Computed values

Q: What does rev-vdW-DF2 give for the Ir(100) surface reaction Ir(cyclo[CH2CHCHCHCHCH])(EtCp)* → Ir(EtCp)* + cyclo[CH2CHCHCHCHCH]*?
A: The Ir-C distance in the transition state (breaking bond) is 2.98 Å, the magnitude of the transition state's imaginary frequency (rigid slab) is 113 cm-1, the net Bader charge on the adsorbate in the transition state is -0.38 e and the zero-point correction to the forward barrier is -0.10 eV.